First-principles data

Within transition-state theory on rev-vdW-DF2//r2SCAN+rVV10, the reaction Pb (adatom) + Si (top layer) → Pb (top layer) + Si (adatom) (an adatom's exchange into the top layer) on clean Si(001)-(2×1) under +1.5% biaxial strain (A = 2.44 nm² per surface cell) (remark: not checked against measurements; a bare dimer is flat rather than buckled in some state; a structure isn't fully relaxed; its electronic state is in doubt; on this stretched face a flat dimer may be lower) is found to have a decadic logarithm of the kinetic constant for passing over the barrier, k in s⁻¹, at 400 °C of 1.1, a decadic logarithm of the kinetic constant for passing over the barrier, k in s⁻¹, at 600 °C of 3.9, a decadic logarithm of the kinetic constant for passing over the barrier, k in s⁻¹, at 800 °C of 5.7 and a decadic logarithm of the kinetic constant for passing over the barrier, k in s⁻¹, at 1000 °C of 6.9. The reaction O-SiH2I* + N2O → O-SiHI(OH)* + N2 (oxidant's insertion; following O-H* + SiH2I2 → O-SiH2I* + HI; the grafted Si is bonded to one O of the surface) on α-cristobalite SiO2(101) with 4.9 single silanols per nm² (1.63 nm² cell) was studied in transition-state theory on HSE06-D3(BJ)//r2SCAN+rVV10 with a ωB97M-V cluster correction (remark: not checked against measurements), where its base-10 logarithm of the forward reaction rate constant (s⁻¹) from the adsorbed complex at 300 °C equals -4.9 and its base-10 logarithm of the forward reaction rate constant (s⁻¹) from the adsorbed complex at 400 °C equals -2.3. Within transition-state theory on r2SCAN+rVV10, the reaction F* + H* → HF(g) (recombinative desorption) at facing atoms of two dimer rows (Ge-F and Ge-H) on clean Ge(001)-(2×1) apart from the reaction site (A = 2.56 nm² per surface cell) (remark: this method missed its lab check on barriers) is found to have a decadic logarithm of the kinetic constant for passing over the barrier, k in s⁻¹, at 300 °C of -1.7, a decadic logarithm of the kinetic constant for passing over the barrier, k in s⁻¹, at 400 °C of 0.5 and a decadic logarithm of the kinetic constant for passing over the barrier, k in s⁻¹, at 500 °C of 2.2. The reaction AsH2C(CH3)3(g) + CH3* → AsHC(CH3)3* + CH4(g) (exchange with a surface group; the molecule's H atom bonds to the surface group's C atom, and the rest of the molecule stays on the surface) at a surface Ga atom on otherwise clean GaAs(001) c(4×4)α (neighbouring As with an attached H, centre dimer of its block, surface cell of 1.28 nm²) was studied in transition-state theory on rev-vdW-DF2//r2SCAN+rVV10 (remark: not checked against measurements), where its log10 of the surface reaction rate constant in s⁻¹, starting from the adsorbed state, at 400 °C equals 1.9, its log10 of the surface reaction rate constant in s⁻¹, starting from the adsorbed state, at 550 °C equals 3.9 and its log10 of the surface reaction rate constant in s⁻¹, starting from the adsorbed state, at 700 °C equals 5.2. Within transition-state theory on ωB97M-V//r2SCAN+rVV10, the reaction Cl* + H* → HCl(g) (recombinative desorption) at two top atoms that face each other across a trough (In-Cl and P-H) on InP (110) surface, otherwise clean (A = 1.47 nm² per surface cell) (remark: r2SCAN+rVV10 missed its lab check on barriers; the products lie above the transition state; the saddle may be that of another motion) is found to have a decadic logarithm of the kinetic constant for passing over the barrier, k in s⁻¹, at 400 °C of 6.2, a decadic logarithm of the kinetic constant for passing over the barrier, k in s⁻¹, at 550 °C of 7.6 and a decadic logarithm of the kinetic constant for passing over the barrier, k in s⁻¹, at 700 °C of 8.6. The reaction N-H* + InCp → N-In* + CpH (first ligand exchange) on β-Si<sub>3</sub>N<sub>4</sub>(0001) surface with 6.0 NH<sub>2</sub>/nm² and 6.0 NH/nm² (in-plane supercell area of 1.50 nm²) was studied in transition-state theory on r2SCAN+rVV10 (remark: this method missed its lab check on barriers; the products lie above the transition state), where its base-10 logarithm of the forward reaction rate constant (s⁻¹) from the adsorbed complex at 300 °C equals 2.9 and its base-10 logarithm of the forward reaction rate constant (s⁻¹) from the adsorbed complex at 400 °C equals 4.2. Within transition-state theory on r2SCAN+rVV10, the etch step (*Si)SiF3 + Cl(g) → *Si• + SiClF3(g) (Cl• breaking the last Si-Si back bond; once the site has reacted with 2 F2) on Si(110), with one F on each top Si atom (1.25 nm² cell) (remark: this method missed its lab check on barriers; a barrierless path may exist; semilocal DFT tends to lower or remove radicals' barriers) is found to have a log10 of the surface reaction rate constant in s⁻¹ at 25 °C, from the adsorbed state of 8.8 and a log10 of the surface reaction rate constant in s⁻¹ at 250 °C, from the adsorbed state of 10.3. The reaction AlMe2(OiPr) → AlMe(OiPr)* + Me* (dissociative adsorption) on bare Ta(110) (1.23 nm² cell) was studied in transition-state theory on r2SCAN+rVV10 (remark: this method missed its lab check on barriers; a barrierless path may exist; a lower path may exist; the saddle may be that of another motion), where its log10 of the surface reaction rate constant in s⁻¹, starting from the adsorbed state, at 100 °C equals 12.0. The reaction CH3* + H* → CH4(g) (recombinative desorption) at two bonded surface atoms (Ga-CH3 and N-H) on otherwise clean GaN(10-10), with one In atom in the nearest like top site that isn't bonded to the site (1.32 nm² cell) was studied in transition-state theory on HSE06-D3(BJ)//r2SCAN+rVV10 (remark: r2SCAN+rVV10 missed its lab check on barriers), where its decadic logarithm of the kinetic constant for passing over the barrier, k in s⁻¹, at 700 °C equals 1.1, its decadic logarithm of the kinetic constant for passing over the barrier, k in s⁻¹, at 900 °C equals 3.2 and its decadic logarithm of the kinetic constant for passing over the barrier, k in s⁻¹, at 1100 °C equals 4.6. The reaction OH* + H* → O* + H2(g) (elimination from an adsorbed fragment; the group's H leaves with the other site's H) at two neighbouring top atoms (In-OH and In-H) on InN(0001) with H background coverage around the reaction site (θ_H = 0.75 ML, cell area 1.30 nm²) was studied in transition-state theory on HSE06-D3(BJ)//r2SCAN+rVV10 (remark: not checked against measurements; the surface rearranged as it relaxed), where its decadic logarithm of the kinetic constant for passing over the barrier, k in s⁻¹, at 400 °C equals 2.2, its decadic logarithm of the kinetic constant for passing over the barrier, k in s⁻¹, at 550 °C equals 4.1 and its decadic logarithm of the kinetic constant for passing over the barrier, k in s⁻¹, at 700 °C equals 5.4. Within transition-state theory on r2SCAN+rVV10, the reaction O-GaCl2* + H2O → O-GaCl(OH)* + HCl (co-reactant's ligand exchange; following O-H* + GaCl3 → O-GaCl2* + HCl; the grafted Ga is bonded to one O and two OH of the surface) on hydroxylated beta-Ga<sub>2</sub>O<sub>3</sub> (010) surface with 5.8 terminal and 5.8 bridging OH groups per square nanometre (A = 1.37 nm² per surface cell) (remark: this method missed its lab check on barriers; the barrier may be largely the molecule's release from another site; the saddle may be that of another motion) is found to have a log10 of the surface reaction rate constant in s⁻¹, starting from the adsorbed state, at 400 °C of 2.9. Within transition-state theory on ωB97M-V//r2SCAN+rVV10, the reaction O-La(C5H5)2* + H2O → O-La(C5H5)(OH)* + CpH (co-reactant's ligand exchange; following O-H* + LaCp3 → O-La(C5H5)2* + CpH; the grafted La is bonded to one O and two OH of the surface) on hydroxylated hexagonal La2O3(0001), with 10.0 OH per nm² (1.20 nm² cell) (remark: r2SCAN+rVV10 missed its lab check on barriers; the barrier may be largely the molecule's release from another site; the products lie above the transition state; the reference surface relaxed to a lower form; the surface rearranged as it relaxed) is found to have a log10 of the surface reaction rate constant in s⁻¹, starting from the adsorbed state, at 400 °C of 6.2.